| Formula | Symmetry | Case | Theory | Remark | Result |
|---|---|---|---|---|---|
| interstitial H near the interface of nitrided SiO2 on 4H-SiC(11-20) | - | 1.5 Å into the 4H-SiC from interface 2, bonded to 1 N at charge +1, bonded to 2 Si at charge -1 | TASK | one site in one model; its depth differs with its charge; the same calculation in HSE06 missed its lab check | defect effective U parameter centered on charge state 0 0.04 eV |
| reaction AlH2(hfac)* → AlH(hfac)* + H* on Al-terminated θ-CuAl2(001) | - | hfac: hexafluoroacetylacetonate | harmonic transition-state theory on rev-vdW-DF2 | this method missed its lab check on barriers | log10 of the forward rate constant in s⁻¹ at 200 °C 7.9; log10 of the forward rate constant in s⁻¹ at 300 °C 8.8; log10 of the forward rate constant in s⁻¹ at 400 °C 9.5; log₁₀(k_−1/s⁻¹), reverse step, per site with θ = 1 for each reacting adsorbate, T = 300 °C 8.3; log10 of the reactive sticking coefficient at 300 °C 0.0 |
| Σ65 (810)[001] symmetric tilt grain boundary in fcc Cu | - | - | RPBE | the same calculation in r2SCAN missed its lab check; a lower structure may exist; sensitive to the k-points; may depend on the cell's size | excess energy of the grain boundary per unit area 0.647 J m-2 |
| [NbOCl(OH)4]²⁻ in aqueous solution | - | distorted octahedral, S = 0 | ωB97M-V/SMD//B3LYP-D4 with no outer waters | - | HOMO energy -9.345 eV; ε_LUMO (orbital may be diffuse) 0.837 eV; continuum solvation energy -832.6 kJ/mol; electric dipole moment μ (centre-of-mass origin) 2.68 D |
| gaseous PO(OMe)2 | - | name: dimethoxooxophosphorus | ωB97M-V//ωB97X-D3(BJ) | - | change in cation energy upon geometry optimization from the neutral structure -1.56 eV; negative-ion energy change on relaxing from the neutral's geometry -1.05 eV |
| isolated neutral Y–Te diatomic system | - | different orbitals for different spins, lowest state found | scalar-relativistic r²SCAN | - | expectation value of the total spin-squared operator S² at r = 0.35 Å 3.76; expectation value of the total spin-squared operator S² at r = 0.4 Å 0.75; expectation value of the total spin-squared operator S² at r = 0.45 Å 0.76; expectation value of the total spin-squared operator S² at r = 0.5 Å 8.76; expectation value of the total spin-squared operator S² at r = 0.6 Å 0.75; expectation value of the total spin-squared operator S² at r = 0.7 Å 0.75 |
| an isolated pair of neutral Xe and Ba atoms | - | lowest electronic state found, relative to the separate atoms | scalar-relativistic ωB97M-V | not checked against measurements | interaction energy at a separation of 0.8 Å 822.6 eV; interaction energy at a separation of 0.9 Å 535.9 eV; interaction energy at a separation of 1 Å 358.8 eV; interaction energy at a separation of 1.1 Å 249.2 eV; interaction energy at a separation of 1.2 Å 178.3 eV; interaction energy at a separation of 1.3 Å 130.0 eV |
| baddeleyite-type HfO2 | - | strontium substitutional on hafnium, ground-state configuration in each charge state | hybrid DFT (HSE06) | not checked against measurements | relaxation volume in charge state -2 with the Fermi level at the valence band maximum 14.2 Å^3; Ω_rel for q = -2 with E_F at the conduction-band minimum 14.1 Å^3; sensitivity of the defect formation energy to biaxial tensile strain in the (001) plane, charge state -2, electron chemical potential at the VBM -324 meV/%; slope of defect formation energy vs. tensile strain, uniaxial stress along [100], charge -2, Fermi level at the valence band edge -158 meV/% |
| α-Al2O3(0001)-supported Au_6 cluster (bare support) | - | without surface reaction | rev-vdW-DF2 | the same calculation in r2SCAN+rVV10 missed its lab check; the flat form isn't level | energy of the heaped or upright form less the flat-lying form 0.44 eV |
| gas-phase reaction e + Si(SiCl3)Cl → Si(SiCl3)⁺ + Cl + 2e with rearrangement of the fragment ion | - | - | PBE0-D3(BJ)//ωB97X-D3(BJ) | not checked against measurements | thermochemical threshold at 0 K 11.58 eV |
| zinc-blende GaAs | F-43m | F on As's site, charge +2, F relaxed off the site, no free-carrier scattering, 1e20 defects/cm³ | r²SCAN + T-matrix and Boltzmann transport | this method missed its lab check on dopants that give free carriers | average phonon-defect scattering rate at 0.5 THz due to the mass difference only 0.0068 ns⁻¹; average phonon-defect scattering rate at 1 THz due to the mass difference only 0.12 ns⁻¹; average phonon-defect scattering rate at 1.5 THz due to the mass difference only 0.69 ns⁻¹; average phonon-defect scattering rate at 2 THz due to the mass difference only 3.7 ns⁻¹; average phonon-defect scattering rate at 3 THz due to the mass difference only 17 ns⁻¹; average phonon-defect scattering rate at 4 THz due to the mass difference only 5.7 ns⁻¹ |
| gas-phase dissociation Cu(thd)⁻ → Cu + thd⁻ | - | thd: 2,2,6,6-tetramethyl-3,5-heptanedionato | ωB97M-V//ωB97X-D3(BJ) | not checked against measurements | 0 K dissociation energy 1.06 eV |
| second intermediate in the aqueous cleavage of the Si-Ge bond of SiH2(OH)-Ge(GeH3)3 (a cluster model of SiGe) by F⁻ | - | 3 further explicit waters, etchant at 1 mol/L, associative path; at this point: with the bond broken and a new group on the center | B3LYP-D4/C-PCM | - | interatomic distance r(Si-Ge) for the bond to the departing group 4.554 Å; interatomic distance between Si and F in the new bond 1.631 Å; angle between the newly bound group and the leaving group at the reaction center 139 degrees |
| MgO | Fm-3m | interstitial B, charge +3 | hybrid DFT (HSE06) | - | isotropic on-site force constant of B 33.0 eV/Å² |
| amorphous Si3N4 with 4.3 NH2 and 4.3 NH per 100 Å² of surface | - | reaction N-H* + MoOF4 → N-MoOF3* + HF at a full inhibitor layer of acetic acid (bound by AcOH + NH2* → C2H3O2* + NH3; 4.3 per nm²), 1.16 nm² periodic slab, gas held at 10 Pa | transition-state theory on r²SCAN+rVV10 | not checked against measurements; a structure isn't fully relaxed; from a constrained structure, not a true saddle; its edge-sharing tetrahedra may be unusually reactive; one patch of a glass that a learned potential made; the slab has a lower form; with estimated vibrations | k_B T² d ln k/dT for the reaction from the adsorbed state at 400 °C 1.31 eV; base-10 logarithm of the Arrhenius A factor for reaction from the adsorbed precursor state in s⁻¹ at 400 °C 13.2; lg(k/s⁻¹) for the reaction starting from the adsorbed state, 400 °C 3.5; log10 of the back-reaction rate constant in s⁻¹ at 400 °C 7.3; log10 γ (γ = reaction probability per collision) at 400 °C -3.7 |
| MoF6 adsorbed on Mo(110) precovered with 23.2 B per nm² | - | 1.12 nm² cell | r²SCAN+rVV10//rev-vdW-DF2 | the same calculation in rev-vdW-DF2 missed its lab check on clean surfaces | E_ads (negative if bound) -0.44 eV |
| gas-phase reaction PH2Ph → PH + C6H6 | - | - | ωB97M(2)//PBE0-D3(BJ) | not checked against measurements; a structure keeps a stray imaginary mode; the products need a change of spin | enthalpy of activation, ΔH‡, at T = 298 K for one step 260.5 kJ/mol |
| InGaZnO4 (amorphous, low density, 5.24 g/cm³) | - | H atom (neighbours Ga at 1.59 Å (which has 3 O), Zn at 1.89 Å (3 O); nearest O at 2.68 and 2.70 Å) at an O vacancy holding two H (charge 0; as two H on metals; the missing O was bonded to 2 Ga and 2 Zn; nearest metals Ga at 1.8 Å, Zn at 2.1 Å, Ga at 2.7 Å, Zn at 2.7 Å and Zn at 3.6 Å) | LAK on r²SCAN geometries | such values missed their lab check, which had only other elements; a learned potential made the glass; includes a lasting rearrangement of the glass | C_Q(²H) 0.075 MHz; quadrupole asymmetry parameter η 0.24 |
| C diffusion along the Σ = 5 symmetrical [001] tilt boundary on the (310) plane in body-centred cubic Nb | - | - | DFT (PBEsol) | the same calculation in r2SCAN missed its lab check | ΔE_sub of C relative to the most stable C state there 2.05 eV; relative energy of interstitial C, referenced to the most stable C state there 0.00 eV |
| zincblende ZnTe | - | nitrogen interstitial | hybrid DFT (HSE06) | a lower state may be missing; spin-orbit coupling matters here, and is left out; this method missed its lab check | (0/1+) level relative to the valence band maximum 0.32 eV; donor ionization energy (0/1+) 2.00 eV; acceptor ionization energy (1-/0) 1.06 eV; (1-/0) level's depth below the conduction band minimum 1.26 eV |
| C(CHCH)CHCHCHCH ring adsorbed on Ru(10-11) | - | - | rev-vdW-DF2 | this method missed its lab check | reaction energy of formation from gaseous CH4 and gaseous H2 4.93 eV |
| α-quartz SiO2 | P3221 | B on Si's site next to P on Si's site, charge +1, spin 1/2, about C1 symmetry, nucleus: O with 1 B at 1.46 Å and 1 Si at 1.67 Å, 2.17 Å from the atom with the most spin | PBEsol on HSE06 geometries | - | ¹⁷O isotropic hyperfine coupling constant -26.8 MHz; A_dip(¹⁷O) (A∥ = A_iso + 2A_dip) -57.2 MHz; ¹⁷O NQCC 6.48 MHz; ∫(ρ↑ − ρ↓) dV over the atom's Voronoi cell 0.361 electrons |
| gas-phase reaction Mo(NEtMe)6 + NH3 → Mo(NH2)(NEtMe)5 + HNEtMe | - | - | r²SCAN-D4//PBE0-D3(BJ) | not checked against measurements | molar enthalpy of reaction, Δ_rH_m, at 298 K 1.1 kJ/mol |
| I substituting for one Si atom at a depth of 2.6 Å in Si-terminated RhSi(011) (MnP structure) | - | unit cell with b < a < c | BEEF-vdW on rescaled rev-vdW-DF2 geometries | the same calculation in rev-vdW-DF2 missed its lab check on pure metals | incorporation energy of I in place of Si (I supplied by gaseous HI minus ½ H2, displaced atom going to crystalline Si) 3.57 eV |
| isolated neutral He–Hg diatomic system | - | lowest of the calculated electronic states | scalar-relativistic r²SCAN | - | HOMO energy at 2.4 Å -6.77 eV; HOMO energy at 2.6 Å -6.86 eV; HOMO energy at 2.8 Å -6.92 eV; HOMO energy at 3 Å -6.96 eV |
| otherwise H-passivated Si(001) 2×1 strained −3.0% in plane | - | reaction Cl* + H* → HCl(g) (recombinative desorption) at the two atoms of one dimer (Si-Cl and Si-H), 2.22 nm² supercell | ωB97M-V//r²SCAN+rVV10 with a CCSD(T) cluster correction | r2SCAN+rVV10 missed its lab check on barriers; the saddle may be that of another motion | ΔE‡ 2.79 eV; ΔE‡_rev (adsorbed products) 0.00 eV; overall activation energy, largest rise from any state to a later one, with desorption included 3.05 eV |
| isolated neutral Cl–Ge diatomic system | - | lowest electronic state found, head-on collision, vs. center-of-mass energy | scalar-relativistic CCSD(T) | not checked against measurements | minimum internuclear distance at a collision energy of 1 eV 1.638 Å; minimum internuclear distance at a collision energy of 3 eV 1.575 Å; minimum internuclear distance at a collision energy of 10 eV 1.437 Å; minimum internuclear distance at a collision energy of 30 eV 1.241 Å; minimum internuclear distance at a collision energy of 100 eV 0.968 Å; minimum internuclear distance at a collision energy of 300 eV 0.721 Å |
| cubic Ni | Fm-3m | F–vacancy complex, ferromagnetic, F coordinated by 9 Ni, including the vacancy formation energy, referenced to HF with H2 released | PBEsol on rescaled RPBE geometries | not checked against measurements | dissolution energy neglecting zero-point vibrations 3.47 eV; ZPE-corrected solution energy (ZPE from RPBE) 3.38 eV |
| gaseous Rh(CO)(N2) | - | name: carbonyl(dinitrogen)rhodium | CCSD(T)//ωB97X-D3(BJ) | not checked against measurements | ionization energy without geometry relaxation 7.77 eV; adiabatic ionisation potential (AIP) 7.70 eV; EA_v 1.43 eV; vertical detachment energy of the anion 2.06 eV |
| skutterudite LaOs4Sb12 | - | after r2SCAN structural relaxation | PBEsol + Boltzmann transport with a constant relaxation time | the same calculation in r2SCAN missed its lab check on Hall coefficients for a constant mean free path | low-field Hall coefficient R_0 at T = 295 K 22.5 ×10⁻¹⁰ m³/C |
| 5-atom W cluster on bare β-Mo2N(001) | - | most favorable adsorption geometry found, cluster unreacted with the surface | DFT (PBEsol) | the same calculation in r2SCAN+rVV10 missed its lab check; rests on an intact structure that is metastable against reacting with the surface | binding energy per atom relative to isolated adatoms (positive = bound) 0.90 eV; detachment energy of one atom to an isolated adatom 1.14 eV; formation energy per metal atom (reference: bulk metal) 1.87 eV; cluster binding energy per atom with respect to atoms in vacuum (> 0 if bound) 7.27 eV; ΔE of fission into supported clusters of size 3 and 2 2.37 eV |
| oxygen vacancy (V_O) in amorphous indium zinc oxide with In:Zn = 2:1 | - | 168-atom cell, configuration 6 | r²SCAN + transition-state theory | a learned potential made the glass; not checked against measurements | E_a of defect diffusion in charge state +2, 100–400 °C 0.92 eV; log10 D_0 (cm²/s), q = +2, 100–400 °C -1.1 |